We ran DFT-r2SCAN on Al3Ir2(013) [No. 71] and found that its work function is 4.44 eV.
We ran DFT-HSE06 on BiY2Ca7LiS4F16 [No. 107] and found that its calculated band gap is 0.91 eV.
When ZnTc16Zr4Sc3 [No. 156] is calculated with linear response in r2SCAN, the electron-phonon coupling parameter λel-ph is 1.26.
We ran DFT-r2SCAN on Sr2Si5N8 [No. 9] and found that its bulk modulus B0 is 174 GPa.
We ran r2SCAN+U on Cr3LaO6 [No. 62] and found that its G is 93 GPa and its tensile modulus is 240 GPa.
When NOF [Pnma] is calculated with the Bethe-Salpeter equation for an X-ray absorption spectrum (on r2SCAN's bands), the σ_abs at the first O K-edge XAS peak (BSE) is 4.77 Mb.
We ran r2SCAN+rVV10 on HgTl2Se2 [No. 36] and found that its mass per unit volume is 8.35 g/cm^3, its formation energy with respect to competing phases is 39 meV per atom and its cohesive energy is 2.48 eV per atom.
When CdCsTe2 [No. 14] is calculated with r2SCAN+rVV10, the mass per unit volume is 5.28 g/cm^3, the formation energy with respect to competing phases is 191 meV per atom, the cohesive energy is 2.44 eV per atom and the DOS at EF is 0.22 per eV per atom.
When β-SiC(331) is calculated with r2SCAN+rVV10 (remark: may be polar), the surface energy σ is 3.96 J m⁻². In experiments on SiC (phase not stated), the mean surface energy is 2.8 J/m² (ceramic).
When WOF6 [Cm] is calculated with r2SCAN+U+rVV10, the bulk modulus B0 is 11 GPa.
When Ga2Ge2As(101) [No. 141] is calculated with DFT-r2SCAN, the work function is 4.88 eV.
We ran r2SCAN+U on TaV3O6 [R3] and found that its mass per unit volume is 6.59 g/cm^3 and its formation energy with respect to competing phases is -15 meV per atom.
We ran G₀W₀@r2SCAN on Pt3Se4 [No. 166] (start: r²SCAN) and found that its G0W0 electron lifetime at 2 eV is 7.4 fs, its single-shot GW inelastic MFP of excited electrons at 2 eV is 2.7 nm, its inelastic lifetime τ of 2 eV holes in the G0W0 approximation is 8.3 fs, its G0W0 hole inelastic mean free path at 2 eV is 2.4 nm and its single-shot GW inelastic MFP of excited electrons at 5 eV is 1.3 nm.
When IrCaO3(121) [No. 62] is calculated with DFT-r2SCAN, the surface energy σ is 1.53 J m⁻².
We ran DFT-r2SCAN on AlHf2N MAX phase and found that its E_f is -1.17 eV per atom.
When Tm3Lu5O12 [R-3] (temperature: 300) is calculated with DFT-r2SCAN, the lattice thermal conductivity along [001] at room temperature obtained by solving the BTE with r2SCAN force constants is 13.69 W/(m K).
We ran DFT-r2SCAN on MnMgTeO6 [No. 102] (temperature: 300) and found that its fractional four-phonon contribution to the inverse lifetime of heat-carrying phonons at room temperature from Boltzmann transport theory at the r2SCAN level is 2.9 % and its thermal-conductivity-weighted median phonon mean free path at room temperature from r2SCAN BTE calculations is 101.0 nm.
When the (01-12) surface of Ca2Cu9Zn8 [R-3m] is calculated with DFT-r2SCAN, the surface energy σ is 1.31 J m⁻².
We ran Boltzmann transport at a constant relaxation time (r2SCAN's bands fitted to HSE06's, with spin-orbit coupling) on Al2Y2C3 [No. 166] (temperature: 600, bands: hse06) and found that its S (undoped, T = 600 K) is -174 μV/K.
We ran r2SCAN+rVV10 on ZnIn3AsS4 [P1] and found that its cell volume per atom is 25.0 Å³/atom.
When Pd3LaO4 [No. 223] is calculated with DFT-r2SCAN, the magnetization M is 0.00 μB/atom.
We ran a fit to the RPA's screening (on r2SCAN's bands) on CuAu-ordered Ga0.5Al0.5As [No. 115] and found that its inverse screening length is 1.19 Å⁻¹.
When the (110) surface of La4ThPo5 [I4/m] is calculated with DFT-r2SCAN, the surface energy σ is 0.57 J m⁻².
We ran r2SCAN+rVV10 on HgLiRbTe2(100) [No. 62] and found that its surface energy σ is 0.33 J m⁻².